Calculated properties

crystal & symmetry & method & enthalpy of formation [eV per atom] \\
\hline
Au1 Na1 O8 S2 & P2₁/c, No. 14 & r2SCAN meta-GGA & -1.3 \\